Computed values

formula & symmetry & system & method & density of states within about 0.4 eV of the Fermi energy [states/eV per atom] \\
\hline
orthorhombic PdSi & - & gallium dopant on a silicon site, 6.25% Ga & DFT (PBE) & 0.273 \\
Ti3Cu2Al2 & I4mm & Pt substituting for Cu (site 2 of 2), 25% Pt & DFT (r2SCAN) & 0.671 \\